First-principles data

Crystal & Space group & Case & Theory & Calculated Eg [eV] \\
\hline
ordered MgTe0.5Se0.5 & P4/mmm, no. 123 & - & M06-SX & 1.70 \\
LuHOSe(010) slab & P21/m, no. 11 & 7.8-Å-thick slab & HSE & 3.62 \\
BaBi2F12 & P-1, no. 2 & - & HISS & 5.81 \\
ordered Ba2Sn0.75Ge0.25P2 & P1, no. 1 & - & r²SCAN & 0.62 \\